DFT results

ordered Cd0.4Zn0.6Se [I-4m2], ε_biax = +2.4% in the (001) plane; DFT-HSE06; calculated bandgap energy: 1.79 eV
TaCo2Al5 [I4/mmm], at 3 GPa; DFT-HSE06; calculated bandgap energy: 0.00 eV